First-principles data

According to PBE0-D3(BJ)//ωB97X-D3(BJ), the AlH(CF3) + H⁺ + 2e⁻ channel in the electron ionization of gas-phase AlH2(CF3) (remark: not checked against measurements) has a thermochemical reaction threshold ΔE(0 K) of 17.00 eV.
According to PBE0-D3(BJ)//ωB97X-D3(BJ), the gas-phase dissociative ionization e⁻ + SiH3F → SiH3 + F⁺ + 2 e⁻ (remark: not checked against measurements) has a thermochemical reaction threshold ΔE(0 K) of 23.60 eV.